r2SCAN gives bismuth in place of an tantalum atom in amorphous Ni50Ta50 (arithmetic mean over sites) (remark: not checked against measurements; a learned potential made the glass; only 2 sites gave a value; sites were chosen for an easy hop of the host's atom) a binding energy to a neighboring Ta vacancy (positive = attractive) of 1.01 eV. PBEsol on r2SCAN geometries gives platinum in place of an tantalum atom in amorphous Ta40W35Si25 (arithmetic mean over sites) (remark: not checked against measurements; a learned potential made the glass; only 2 sites gave a value; sites were chosen for an easy hop of the host's atom) a binding energy to a neighboring Ta vacancy (positive = attractive) of 0.06 eV, a migration energy for exchange with a neighbouring Ta vacancy of 0.58 eV and a vacancy-assisted diffusion activation energy measured from the Ta self-diffusion value (difference of migration barriers, less the binding to the vacancy) of -0.36 eV. r2SCAN gives Hf on Ta's site in amorphous Ta39Al14N47 (mean over sites) (remark: not checked against measurements; a learned potential made the glass; sites were chosen for an easy hop of the host's atom) a binding energy to a neighboring Ta vacancy (positive = attractive) of 0.15 eV, a migration energy for exchange with a neighbouring Ta vacancy of 1.10 eV and a vacancy-assisted diffusion activation energy measured from the Ta self-diffusion value (difference of migration barriers, less the binding to the vacancy) of -0.52 eV. RPBE on r2SCAN geometries gives silver in place of an tantalum atom in amorphous Ta4N (arithmetic mean over sites) (remark: not checked against measurements; a learned potential made the glass; only 2 sites gave a value; sites were chosen for an easy hop of the host's atom) a binding energy to a neighboring Ta vacancy (positive = attractive) of 0.10 eV.